Computed values

Calculations on Cs4WS5 [P21] with DFT (r2SCAN) yield a formation energy of -1.2 eV per atom.
Calculations on Ag2Ir2O5 [Pmm2] with DFT (r2SCAN) yield a formation energy of -0.7 eV per atom.
With r²SCAN+U, we obtain for monoclinic Cd2VSbO6 [P21/c] a formation energy of -1.8 eV per atom.
With r²SCAN+U, we obtain for orthorhombic Ni3ZrO5 [Pca21] a formation energy of -2.1 eV per atom.
Calculations on tetragonal Nd2InGe2 [P4/mbm] with DFT (r2SCAN) yield a formation energy of -0.8 eV per atom.
Calculations on orthorhombic Zn2Ru2O5 [Pmn21] with DFT (r2SCAN) yield a formation energy of -1.3 eV per atom.
In the lab, CdSb (Pbca) shows a formation enthalpy of -15.1 kJ/mol (298 K). Calculations on rhombohedral cadmium antimonide (CdSb) [R-3m] with r²SCAN+D4 yield a formation energy of 0.0 eV per atom.
With DFT (r2SCAN), we obtain for Mn6Cu3Ga [P4mm] a formation energy of -0.1 eV per atom.
Calculations on triclinic BaCu4N2 [P-1] (non-spin-polarized) with DFT (r2SCAN) yield a formation energy of -0.1 eV per atom.
Calculations on tetragonal Sc2Rh5AlB2 [P4/mmm] with DFT (r2SCAN) yield a formation energy of -0.7 eV per atom.
Calculations on PdSnGe [Pmn21] with DFT (r2SCAN) yield a formation energy of -0.2 eV per atom.
With r²SCAN+rVV10, we obtain for monoclinic InSi2Sb [P21] a formation energy of 0.0 eV per atom.
Experimentally, Al2Te3 (phase not stated) has a formation enthalpy of -78 kcal/mol (298 K, combustion microbomb calorimetry). With r²SCAN+rVV10, we obtain for monoclinic aluminum telluride (Al2Te3) [C2/m] a formation energy of -0.5 eV per atom.
Calculations on CoPtGa2O6 [P-1] with r²SCAN+U yield a formation energy of -1.5 eV per atom.
With DFT (r2SCAN), we obtain for hexagonal MnFe6Ga [P-6m2] a formation energy of 0.0 eV per atom.
Calculations on triclinic BaZrNbSe5 [P-1] with DFT (r2SCAN) yield a formation energy of -1.6 eV per atom.